[MACE-MPA-0+D3(BJ) (machine-learned potential)] Ga2Al4P2Sb3As in P1: polycrystalline shear modulus in the Voigt-Reuss-Hill approximation = 33.04 GPa, Hill-averaged Young's modulus = 86.23 GPa, highest Γ-point phonon frequency of the simulation cell = 404.1 cm^-1, excess enthalpy over a mechanical mixture of Cm GaAl2PAs2 and Cm GaAl2PSb2 = 1.132 meV/atom, ν_VRH = 0.305, empirical Vickers hardness estimate = 4.990 GPa
[GFN1-xTB (tight binding)] ordered Al0.25Ga0.75P0.25As0.5Sb0.25 in Cm, no. 8: polycrystalline shear modulus in the Voigt-Reuss-Hill approximation = 28.49 GPa, Hill-averaged Young's modulus = 73.95 GPa, highest Γ-point phonon frequency of the simulation cell = 347.4 cm^-1, excess enthalpy over a mechanical mixture of Cm Ga4PAs2Sb and Cm Al4PAs2Sb = -21.98 meV/atom
[PET-OMat-S (machine-learned potential)] ordered BaSe0.75S0.25 in Pm-3m, no. 221: polycrystalline shear modulus in the Voigt-Reuss-Hill approximation = 21.54 GPa, Hill-averaged Young's modulus = 54.04 GPa, highest Γ-point phonon frequency of the simulation cell = 130.8 cm^-1, excess enthalpy over a mechanical mixture of Fm-3m BaS and Fm-3m BaSe = 8.819 meV/atom, ν_VRH = 0.254, longitudinal sound velocity v_l (polycrystalline) = 3.748 km s⁻¹
[MACE-MPA-0 (machine-learned potential)] ordered Mg0.5Zn0.5Se in R3m, no. 160: polycrystalline shear modulus in the Voigt-Reuss-Hill approximation = 20.78 GPa, Hill-averaged Young's modulus = 54.88 GPa, single-crystal elastic constant C11 = 84.88 GPa, single-crystal elastic constant C12 = 37.37 GPa, single-crystal elastic constant C13 = 30.27 GPa, single-crystal elastic constant C33 = 92.27 GPa
[MACE-MPA-0 (machine-learned potential)] WIrO4 in Cmmm (remark: doubtful: it relaxed to a cell whose proportions differ from the given one's by over 8%): polycrystalline shear modulus in the Voigt-Reuss-Hill approximation = 84.31 GPa, Hill-averaged Young's modulus = 225.8 GPa, ν_VRH = 0.339, longitudinal sound velocity v_l (polycrystalline) = 5.757 km s⁻¹, transverse acoustic velocity v_T in polycrystalline form = 2.843 km s⁻¹, θ_D from elastic constants = 418.8 K
[SevenNet-l3i5 (machine-learned potential)] ordered Ge0.5SiSn0.5C in P3m1, no. 156: polycrystalline shear modulus in the Voigt-Reuss-Hill approximation = 52.42 GPa, Hill-averaged Young's modulus = 137.7 GPa, single-crystal elastic constant C11 = 179.6 GPa, single-crystal elastic constant C12 = 79.50 GPa, single-crystal elastic constant C13 = 92.74 GPa, single-crystal elastic constant C33 = 231.2 GPa
[SevenNet-0+D3(BJ) (machine-learned potential)] ordered Na0.25Li0.75Ta0.5Nb0.5O3 in Cm, no. 8: polycrystalline shear modulus in the Voigt-Reuss-Hill approximation = 15.68 GPa, Hill-averaged Young's modulus = 43.66 GPa, highest Γ-point phonon frequency of the simulation cell = 890.3 cm^-1, excess enthalpy over a mechanical mixture of Amm2 Li2TaNbO6 and Amm2 Na2TaNbO6 = 2.353 meV/atom, ν_VRH = 0.392, longitudinal sound velocity v_l (polycrystalline) = 4.479 km s⁻¹
[GGA-PBE] B1 CdO (remark: doubtful): polycrystalline shear modulus in the Voigt-Reuss-Hill approximation = 43.15 GPa, Hill-averaged Young's modulus = 116.2 GPa, single-crystal elastic constant C11 = 178.6 GPa, single-crystal elastic constant C12 = 99.59 GPa, single-crystal elastic constant C44 = 45.77 GPa, ν_VRH = 0.346
[SevenNet-l3i5 (machine-learned potential)] Ag3Pt in Pm-3m, no. 221: polycrystalline shear modulus in the Voigt-Reuss-Hill approximation = 39.71 GPa, Hill-averaged Young's modulus = 107.7 GPa, ΔH_mix from the Fm-3m end members Ag and Pt = 12.66 meV/atom, ν_VRH = 0.355, longitudinal sound velocity v_l (polycrystalline) = 3.769 km s⁻¹, transverse acoustic velocity v_T in polycrystalline form = 1.785 km s⁻¹
[PET-MAD-S 1.6 (machine-learned potential)] Al12Sb3PAs8 in Cm, no. 8: polycrystalline shear modulus in the Voigt-Reuss-Hill approximation = 36.99 GPa, Hill-averaged Young's modulus = 92.75 GPa, highest Γ-point phonon frequency of the simulation cell = 392.6 cm^-1, excess enthalpy over a mechanical mixture of Imm2 Al3PAs2 and Imm2 Al3SbAs2 = 8.391 meV/atom
[MACE-MPA-0 (machine-learned potential)] ZrWSi in Ima2, no. 46: polycrystalline shear modulus in the Voigt-Reuss-Hill approximation = 103.9 GPa, Hill-averaged Young's modulus = 263.8 GPa
[PBE+D3(BJ)] BiSbSeTe2 in R3m: polycrystalline shear modulus in the Voigt-Reuss-Hill approximation = 24.61 GPa, Hill-averaged Young's modulus = 61.03 GPa, single-crystal elastic constant C11 = 82.96 GPa, single-crystal elastic constant C12 = 20.04 GPa, single-crystal elastic constant C13 = 26.48 GPa